Computed values

Nb substituting for one Pd atom at a depth of 4.5 Å in Pd(111)
functional: rev-vdW-DF2
height of Nb above the clean surface's top atoms: -4.48 Å
displacement of Nb from the lattice site: 0.03 Å
distance from Nb to the nearest Pd: 2.71 Å
Bader charge of Nb: 1.50 e
largest displacement of a host atom: 0.03 Å

tantalum diboride [P6/mmm], W(Ta) center
functional: optB86b-vdW on r2SCAN geometries
remark: not checked against measurements
solution energy (against bulk W and bulk Ta): 1.82 eV

low-cristobalite SiO₂ (101) facet terminated by single silanols at 4.9/nm², surface O atom (bonded to H and Si, and to Ni of the adsorbate; 0.1 Å below the adsorbate-free surface's top heavy atom) beside the adsorbed product of the step O-H* + Ni(acac)2 → O-Ni(acac)* + Hacac, adsorbed at an areal density of 0.61/nm²
functional: r2SCAN on r2SCAN+rVV10 geometries
remark: the product may have lower forms
Bader charge of O (ground state): -1.47 e
Bader charge of O (with the core hole, counting its charge): -1.02 e

amorphous In-Ga-Zn oxide (In:Ga:Zn = 5:1:6), O atom (bonded to 1 In and 3 Zn; 3.89 Å from the defect) at an O vacancy holding one H (charge -1; as H on metal; the missing O was bonded to 4 In; nearest metals In at 1.5 Å, In at 2.1 Å, In at 2.2 Å, In at 2.5 Å and Zn at 3.7 Å)
functional: LAK on r2SCAN geometries
remark: such values missed their lab check; a learned potential made the glass; it may ionize in a larger cell; metals trap two of the electrons, and in HSE06 such forms are almost never as stable as charge +1
quadrupole coupling C_Q of ¹⁷O: -1.84 MHz